- amorphous In-Ga-Zn oxide (In:Ga:Zn = 5:1:3), Zn atom (bonded to 5 O; 2.63 Å from the defect) at interstitial H (charge -1; as a hydroxyl; nearest metals Ga at 2.4 Å, Ga at 2.6 Å, Zn at 2.6 Å, In at 2.7 Å and In at 2.8 Å): r²SCAN (remark: such values missed their lab check; a learned potential made the glass; it may ionize in a larger cell; metals trap two of the electrons, and in HSE06 such forms are almost never as stable as charge +1; includes a lasting rearrangement of the glass) zinc-67 quadrupolar coupling C_Q -11.5 MHz, electric-field-gradient (EFG) asymmetry η 0.34
- reaction Ru(acac)* + H* → Ru* + Hacac* on Ru(10-11), Hacac: acetylacetone (enol), acac: acetylacetonate: r2SCAN+rVV10//rev-vdW-DF2 (remark: the same calculation in rev-vdW-DF2 missed its lab check; close to its periodic image, so may depend on the cell's size; the saddle is only one stage's, and another may be higher; DFT didn't follow the whole path) activation barrier from reactants adsorbed at infinite separation 1.70 eV
- the reaction CH2C(O)CC(CH)O* → CH2C(O)CCO* + CH* on Ir(211): rev-vdW-DF2 (remark: not checked against measurements) ΔE_rxn (species adsorbed separately) -0.09 eV
- CuBe in Pm-3m, No. 221, glide on (110) with slip vector 1/2[1-11]: r²SCAN (remark: not checked against measurements) unstable SFE with out-of-plane relaxation only 771 mJ/m², fraction of the full slip at which the generalized stacking fault energy peaks, relaxed only along the normal 0.53, τ_max (relaxed only along the normal) 10.36 GPa, generalized stacking fault energy (GSFE) at the end of the slip path, relaxed only normal to the fault plane 296 mJ/m²
- β-Sn (323) twin boundary: r²SCAN (remark: not checked against measurements; r2SCAN puts another bulk phase lower; a lower structure may exist; may depend on the cell's size; the boundary is a wide layer) interfacial work of separation 0.76 J/m2
- reaction PhMe* + O* → cyclo[C(CH2)CHCHCHCHCH]* + OH* on Mo(110): harmonic transition-state theory on rev-vdW-DF2 (remark: this method missed its lab check on barriers) log₁₀(k1/s⁻¹), forward step, per site with θ = 1 for each adsorbed reactant, T = 200 °C 1.1, log₁₀(k1/s⁻¹), forward step, per site with θ = 1 for each adsorbed reactant, T = 300 °C 3.1, log₁₀(k1/s⁻¹), forward step, per site with θ = 1 for each adsorbed reactant, T = 400 °C 4.5, log₁₀(k_−1/s⁻¹), reverse step, per site with θ = 1 for each reacting adsorbate, T = 300 °C 6.2
- V_O near the interface of an amorphous Al2O3 layer on bixbyite In2O3(001), d = 1.9 Å from interface 1 into a-Al2O3, local coordination 3 × Al: HISS (remark: one site in one model; shallow levels aren't counted; includes a wider rearrangement of the stack; a lower structure may be missing) thermodynamically stable charge state for all Fermi levels in the gap of bixbyite In2O3 2 e
- 2H-tungsten(IV) sulfide, S vacancy neighboring a substitutional C impurity at the S site, 2H polytype, at the measured lattice, charge 0, atom: C with 3 W at 1.97 Å, part of the defect: HSE06 ΔSCF on r2SCAN geometries (remark: such values missed their lab check) C 1s BE shift referenced to the carbon-on-sulfur defect with charge -2 2.20 eV
- Si(111) surface with each topmost Si atom bonded to one H atom, etch step (*Si)Si(OH)3 + H2O(g) + H2O(g) → *SiH + H2O(g) + Si(OH)4(g) (H2O breaking the last Si-Si back bond, with a second H2O as the proton's relay; once the site has reacted with 2 H2O), 1.15 nm² slab model: rev-vdW-DF2//r2SCAN+rVV10 (remark: not checked against measurements) simultaneous adsorption energy of both reactant molecules (below zero when bound) -1.00 eV
- amorphous In-Ga-Zn-O (In:Ga:Zn = 3:1:2), In atom (neighbours O at 2.12, 2.14, 2.14, 2.14, 2.33 and 2.41 Å; nearest metal In at 3.20 Å; 3.32 Å from the defect) at interstitial H (charge 0; as H on metal; nearest metals Zn at 1.9 Å, In at 2.1 Å, In at 2.4 Å, Zn at 2.8 Å and In at 3.3 Å): HSE06 on r2SCAN geometries (remark: a learned potential made the glass; the structure isn't a minimum in HSE06; this method's Ga and In couplings were 30 to 70% too small in two measured radicals; the isotropic part lacks core polarization; this form is never the stable one in HSE06) a_iso(¹¹⁵In) -42.5 MHz, ¹¹⁵In hyperfine interaction along the principal axis of weakest coupling -42.0 MHz, ¹¹⁵In HFCC (intermediate-magnitude principal component) -42.5 MHz, principal ¹¹⁵In hyperfine coupling constant of greatest magnitude -43.1 MHz
- amorphous In-Ga-Zn oxide (In:Ga:Zn = 1:2:1), Ga atom (with a share of the trapped electrons; neighbours O at 1.83, 1.86 and 1.89 Å; nearest metal In at 2.70 Å; 4.4 Å from the defect) at interstitial H (charge -1; as a hydroxyl; nearest metals In at 2.6 Å, Ga at 2.6 Å, In at 2.6 Å, Ga at 2.9 Å and Ga at 3.3 Å): LAK ΔSCF on r2SCAN geometries (remark: not checked against measurements; a learned potential made the glass; metals trap two of the electrons, and in HSE06 such forms are almost never as stable as charge +1; includes a lasting rearrangement of the glass; without the cell's charged background, about 0.2 eV higher per unit of positive charge) XPS chemical shift ΔEb of the Ga 2p level relative to its mean in the defect-free film -0.15 eV
- Sr/1T-SnS2 monolayer with one upper-face S monovacancy (one Sr atom, no substrate), landing site when arriving from above, periodic 47-atom sheet: r2SCAN+rVV10 HOMO energy relative to the vacuum level on the atom's side -5.12 eV, lowest unoccupied level relative to vacuum on the atom side -4.17 eV
- gas-phase reaction SiH3(NSi2H6) → SiH(NSi2H6) + H2, NSi2H6: disilylamido: ωB97M(2)//PBE0-D3(BJ) reaction enthalpy at 298 K 174.4 kJ mol⁻¹
- the gas-phase dissociative electron attachment e⁻ + SnMe(OH) → SnMe + OH⁻: ωB97M-V//ωB97X-D3(BJ) (remark: not checked against measurements) reaction threshold energy from thermochemistry at 0 K 2.21 eV
- amorphous Ga2O3 (a-Ga2O3), O atom (bonded to 3 Ga; to 4 Ga without the defect; 1.96 Å from the defect) at an O vacancy (charge +2; the missing O was bonded to 3 Ga; nearest metals Ga at 1.9 Å, Ga at 2.1 Å, Ga at 2.3 Å, Ga at 3.0 Å and Ga at 3.1 Å): r²SCAN (remark: such values missed their lab check; a learned potential made the glass; includes a lasting rearrangement of the glass) nuclear quadrupole coupling constant C_Q of ¹⁷O 5.52 MHz, electric-field-gradient (EFG) asymmetry η 0.63
- monoclinic ZrO2 in P21/c, interstitial H next to interstitial H, charge 0, C1 symmetry, local vibrational mode: the highest of 4, mainly a stretch of H-H: HSE06 at r2SCAN's lattice ω_harm 4275 cm^-1
- the gas-phase dissociation GaCl3(NH3) → GaCl2(NH3) + Cl: PBE0-D3(BJ)//ωB97X-D3(BJ) (remark: not checked against measurements) ΔE_diss(0 K) 4.42 eV
- Ru4Si3 in Pnma, No. 62: rev-vdW-DF2 volume 12.9 A^3/atom
- Al-terminated CsCl-type NiAl(111) with a flat, clean surface, 128 Å² surface cell: LAK + Boltzmann transport (remark: the same calculation in r2SCAN missed its lab check on pure metals) complement of the specularity parameter, 1 - p (0 for specular scattering) 0.778, excess resistivity × film thickness per surface, thick-film limit 12.34 μΩ cm nm, unrelaxed 1 − p, with p the Fuchs specularity parameter (0 for specular reflection) 0.780, surface-scattering contribution to the resistivity–thickness product per surface, thick-film limit, for fully diffuse scattering (p = 0) 15.86 μΩ cm nm
- gas-phase dissociative ionization e⁻ + SiMe2(OH) → SiMe(OH)⁺ + CH3 + 2 e⁻: r2SCAN-D4//ωB97X-D3(BJ) (remark: not checked against measurements) reaction threshold energy from thermochemistry at 0 K 10.24 eV
- the aqueous cleavage of the Si-O bond of Si(NH2)(OH)2-OSiH3 (a cluster model of silicon oxynitride) by HF, 3 further explicit waters, etchant at 1 mol/L, associative path: PBE0-D3(BJ)/SMD//B3LYP-D4 (remark: this method missed its lab check; the change with temperature is unreliable; probably overstates the barrier, as another protonated group would leave first) common logarithm of the transition-state theory (TST) rate per bond per second in 1 molar etchant at 80 °C 1.5
- amorphous SiO2 with 4.1 OH per nm², intact adsorbed CF3COOH, coverage 0.69 per nm²: r2SCAN on r2SCAN+rVV10 geometries (remark: one small patch, and a learned potential made the glass; the surface is metastable, as it has a lower form) adsorbate-induced vacuum level shift relative to the adsorbate-free surface 0.04 eV
- amorphous gallium-zinc oxide (2:1 Ga:Zn), Ga atom (bonded to 4 O at 1.80 to 1.90 Å), sample 2, generated by quenching, no defect introduced: r²SCAN (remark: such values missed their lab check; a learned potential made the glass) ⁷¹Ga quadrupolar coupling constant C_Q -16.0 MHz, electric-field-gradient (EFG) asymmetry η 0.65
- Sn on Ti's site in amorphous TiN, mean over sites: RPBE on r2SCAN geometries (remark: not checked against measurements; a learned potential made the glass; sites were chosen for an easy hop of the host's atom) activation barrier for a jump into an adjacent vacant Ti site 0.51 eV
- RuSi (amorphous), generated by the melt-quench method, ionic motion neglected: LDA + Kubo-Greenwood on PBEsol geometries (remark: the same calculation in r2SCAN missed its lab check on glasses; the true value may be far higher, owing to localization; a learned potential made the glass) ρ(T → 0) 364 uOhm cm
- (110)-stacked superlattice of perovskite-structured SrTiO3 and SrZrO3, P21 structure at zero stress, 1 + 1 cation planes per period, a ≤ b (pseudocubic): LDA (remark: not checked against measurements) a 3.943 Å, cell length b 3.950 Å, c lattice parameter 4.018 Å, V per formula unit 62.58 Å³, average M–X–M angle between connected octahedra 159.9 degrees
- reaction Co(tmeda)Cl2* → CoCl2* + tmeda* on Si-terminated CoSi2(111), tmeda: tetramethylethylenediamine: RPBE//rev-vdW-DF2 (remark: this method puts whole depositions too far uphill) ΔE_rxn (species adsorbed separately) -0.56 eV
- non-crystalline HfO2, one Ne atom, in the ring of 4 Hf and 4 O forming one cell's limiting constriction, whose centre lies 1.47 Å from the nearest atom of the undistorted network, shortest contact 2.12 Å for Ne···O: transition-state theory on r2SCAN+rVV10 (remark: not checked against measurements; a learned potential made the glass; bonds of the glass change; uncertain by an order of magnitude or more; a real film may be far more permeable) log10(P in mol/m/s/Pa) for the given cell, dilute-gas regime, 25 °C -63.4, log10(P in mol/m/s/Pa) for the given cell, dilute-gas regime, 200 °C -45.2, log10(P in mol/m/s/Pa) for the given cell, dilute-gas regime, 400 °C -36.0
- the gas-phase ion-pair formation e⁻ + SiMeI2 → SiMeI⁺ + I⁻ + e⁻: B2GP-PLYP-D3(BJ)//ωB97X-D3(BJ) (remark: not checked against measurements) reaction threshold energy from thermochemistry at 0 K 7.25 eV
- the second transition state in the aqueous cleavage of the Si-O bond of Si(C2H5)(OH)2-OSiH3 (a cluster model of a low-k film or a silane's monolayer) by water (helped by H3PO4), 3 further explicit waters, etchant at 1 mol/L, associative path; at this point: Si-O breaks and 2 H transfers: B3LYP-D4/C-PCM length of the Si–O bond to the leaving group 1.971 Å, imaginary frequency (absolute value) 299 cm^-1
- gas-phase dissociative ionization e⁻ + HfMe(OMe) → Hf(OMe) + CH3⁺ + 2 e⁻: CCSD(T)//ωB97X-D3(BJ) (remark: not checked against measurements) reaction threshold energy from thermochemistry at 0 K 12.73 eV
- ZrO2 + 3.12 at.% Ca (cation basis), orthorhombic Pbca, antipolar, with 1.56% of O sites empty to balance the dopant charge, coherent with the (001) plane of the polar phase at -2% biaxial strain, in its own most stable orientation, one SQS supercell (Zr31CaO63): r2SCAN+rVV10 (remark: not checked against measurements) relative energy with respect to the ferroelectric Pca2_1 film -42.8 meV per formula unit